First-principles data

r²SCAN+rVV10 shifted to the HSE06 gap run on trigonal Cs₃NaMo₂S₈ (space group P3̄m1, no. 164) finished: n(0) = 2.29, high-frequency relative permittivity = 5.22, refractive index at 589 nm = 2.58, birefringence in the long-wavelength limit = 0.029, refractive-index anisotropy at 589 nm = 0.017, direct-transition absorption onset at α = 1 × 10⁴ cm⁻¹ = 2.71 eV
r2SCAN meta-GGA run on orthorhombic Ca₆MgIn₅ (space group Cmmm, no. 65) finished: Ca–In nearest-neighbor distance = 3.25 Å, Ca–Mg nearest-neighbor distance = 3.36 Å